We ran r2SCAN, averaged at 300 K, over all directions on Ca2GeO4 [Pnma] and found that its mean hole effective mass m_h* is 5.01 mₑ.

When orthorhombic ZnAlAsS [#25] is calculated with r2SCAN, averaged at 300 K, over all directions, the mean hole effective mass m_h* is 0.41 mₑ.

When olivine LiScGeO4 is calculated with r2SCAN+rVV10, averaged at 300 K, the mean hole effective mass m_h* is 2.45 mₑ.

We ran r2SCAN+rVV10, without spin-orbit coupling, averaged at 300 K, over all directions on tetragonal NaInGeSe4 [#82] and found that its mean hole effective mass m_h* is 1.63 mₑ.

We ran r2SCAN, without spin-orbit coupling, averaged at 300 K, over all directions on orthorhombic CsCuSe [#51] and found that its mean hole effective mass m_h* is 1.36 mₑ.

When rhombohedral CdGa4Sb4Se [#160] is calculated with r2SCAN+rVV10, averaged at 300 K, the mean hole effective mass m_h* is 0.40 mₑ.

When Ba3In2O5Cl2 [I4/mmm] is calculated with r2SCAN+rVV10, without spin-orbit coupling, averaged at 300 K, over all directions, the mean hole effective mass m_h* is 0.84 mₑ.

When orthorhombic ordered CdSe0.25S0.75 [#31] is calculated with r2SCAN+rVV10, without spin-orbit coupling, averaged at 300 K, over all directions, the mean hole effective mass m_h* is 1.18 mₑ.

When hexagonal CsHg(NO3)Br2 [#194] is calculated with r2SCAN+rVV10, averaged at 300 K (remark: or more), the mean hole effective mass m_h* is 50.00 mₑ.

When tetragonal Cs4TlBr6 [#128] is calculated with r2SCAN+rVV10, without spin-orbit coupling, averaged at 300 K, over all directions, the mean hole effective mass m_h* is 1.37 mₑ.

When orthorhombic KNd2CuS4 [#63] is calculated with r2SCAN+rVV10, without spin-orbit coupling, averaged at 300 K, over all directions, the mean hole effective mass m_h* is 1.18 mₑ.

When orthorhombic ordered Mg0.5Cd0.5Se [#33] is calculated with r2SCAN+rVV10, without spin-orbit coupling, averaged at 300 K, over all directions, the mean hole effective mass m_h* is 1.57 mₑ.